1. monoclinic HfO2 (P21/c), Sr on Hf's site next to W on Hf's site, charge +1, spin 1/2, about C1 symmetry, nucleus: Hf with 7 O at 2.04 to 2.27 Å, 3.89 Å from the atom with the most spin: PBEsol on HSE06 geometries (remark: this charge is never the stable one; the isotropic part lacks core polarization) isotropic hyperfine coupling constant of ¹⁷⁷Hf 2.56 MHz, axial part (A∥ − A_iso)/2 of the ¹⁷⁷Hf hyperfine tensor 3.20 MHz